Computed values

Pd<sub>2</sub>CuAgSn<sub>8</sub> (I4/mmm) by HSE06 → volume 23.3 Å³ per atom